Calculated properties

Within HSEsol, Al on Si's site in α-quartz SiO2 (space group P3221) (in its lowest form at each charge) (remark: not checked against measurements) is found to have a relaxation volume (charge -1, Fermi level at the valence band top) of 10.5 Å³, a relaxation volume (charge -1, Fermi level at the conduction band bottom) of -6.2 Å³, a slope of the formation energy with tensile biaxial strain in the (001) plane (charge -1, Fermi level at the valence band top) of -44 meV/%, a slope of the formation energy with tensile strain under uniaxial stress along [100] (charge -1, Fermi level at the valence band top, minimum over orientations) of -27 meV/% and a slope of the formation energy with tensile strain under uniaxial stress along [100] (charge -1, Fermi level at the valence band top, maximum over orientations) of -4 meV/%.
Nb_In in cubic indium oxide (ground-state configuration in each charge state) was studied in hybrid DFT (HSE06) (remark: not checked against measurements), where its relaxation volume (charge +2, Fermi level at the valence band top) equals -2.0 Å³, its relaxation volume (charge +2, Fermi level at the conduction band bottom) equals 9.9 Å³, its slope of the formation energy with tensile biaxial strain in the (001) plane (charge +2, Fermi level at the valence band top, minimum over orientations) equals 18 meV/%, its slope of the formation energy with tensile biaxial strain in the (001) plane (charge +2, Fermi level at the valence band top, maximum over orientations) equals 28 meV/%, its slope of the formation energy with tensile strain under uniaxial stress along [110] (charge +2, Fermi level at the valence band top, minimum over orientations) equals 0 meV/% and its slope of the formation energy with tensile strain under uniaxial stress along [110] (charge +2, Fermi level at the valence band top, maximum over orientations) equals 12 meV/%.
The (Zn_Si + Cu_i) complex in diamond cubic silicon (ground-state configuration in each charge state) was studied in hybrid DFT (HSE06), where its relaxation volume (charge 0) equals 8.5 Å³, its slope of the formation energy with tensile biaxial strain in the (001) plane (charge 0, minimum over orientations) equals -88 meV/%, its slope of the formation energy with tensile biaxial strain in the (001) plane (charge 0, maximum over orientations) equals -54 meV/%, its slope of the formation energy with tensile strain under uniaxial stress along [110] (charge 0, minimum over orientations) equals -60 meV/% and its slope of the formation energy with tensile strain under uniaxial stress along [110] (charge 0, maximum over orientations) equals 10 meV/%.
Mo_Ga in hexagonal gallium nitride (ground-state configuration in each charge state) was studied in hybrid DFT (HSE06) (remark: not checked against measurements), where its relaxation volume (charge +2, Fermi level at the valence band top) equals 5.5 Å³, its relaxation volume (charge +2, Fermi level at the conduction band bottom) equals 17.7 Å³, its slope of the formation energy with tensile biaxial strain in the (001) plane (charge +2, Fermi level at the valence band top) equals -178 meV/%, its slope of the formation energy with tensile strain under uniaxial stress along [100] (charge +2, Fermi level at the valence band top, minimum over orientations) equals -65 meV/% and its slope of the formation energy with tensile strain under uniaxial stress along [100] (charge +2, Fermi level at the valence band top, maximum over orientations) equals -51 meV/%.